compound	case	method	remark	result
dried amorphous SiO2, with strained, exposed Si and 1.4 free OH per nm²	surface Si atom (bonded to 3 O, and to O of the adsorbate; 1.3 Å below the adsorbate-free surface's top heavy atom) beside reacted SiPh(OMe)3 (split into C8H11O2Si (on O) and CH3O (on Si)), coverage 0.69 per nm²	r²SCAN+rVV10	one small patch, and a learned potential made the glass; the surface is metastable, as it has a lower form; other products may be lower	shortest bond length Si-O 1.63 Å; longest bond length Si-O 1.64 Å; bond length Si-O (to the adsorbate) 1.61 Å
InGaZnO$_4$ (amorphous, 6.9 surface OH per nm²)	N atom (bonded to 2 C and Zr; accepting an H bond from O) of intact adsorbed ZrCp(NMe2)3, coverage 0.86 per nm²	r²SCAN+rVV10	one small patch, and a learned potential made the glass; the surface is metastable, as it has a lower form; at best metastable, as a reacted form is lower	bond length N-C 1.46 Å; bond length N-Zr 2.14 Å; hydrogen-bond length from H to its acceptor (accepted from O) 2.10 Å; height above the adsorbate-free surface's top heavy atom 0.2 Å
atomic N adsorbed on fluorinated monoclinic HfO2(001), with 7.6 bridging F per nm²	coverage 0.95 per nm²	r²SCAN+rVV10	one of several forms of this termination; the surface is metastable, as it has a lower form; a bond of the surface opens	deformation energy of the surface 4.29 eV; interaction energy of the deformed adsorbate and surface -5.84 eV; nonlocal dispersion term of the adsorption energy -0.10 eV; zero-point energy change on adsorption 0.12 eV; highest harmonic wavenumber of the adsorbate 1300 cm-1
Ru(dmbd)(CO) adsorbed on Ru(10-11)	dmbd: 2,3-dimethylbutadiene	RPBE//rev-vdW-DF2	the same calculation in rev-vdW-DF2 missed its lab check	formation energy (against Ru(s), CH4(g), H2O(g) and H2(g)) 7.43 eV